{"compound": "bare (001) surface of C54-TiSi2", "system": "surface Ti atom (bonded to 8 Si, and to C and Co of the adsorbate; 0.1 Å below the adsorbate-free surface's top heavy atom) beside reacted Co(CO)3(NO) (split into C3CoO3 (on Si and Ti), N (on Si and Ti) and O (on Si and Ti)), adsorbed at a surface density of 0.64 × 10¹⁴ per cm²", "method": "r2SCAN on r2SCAN+rVV10 geometries", "remark": "the thin slab distorts; the surface is metastable, as it has a lower form; other products may be lower", "ground-state q_Bader(Ti) [e]": 1.27, "Ti Bader charge (core-hole state, incl. hole charge) [e]": 0.86}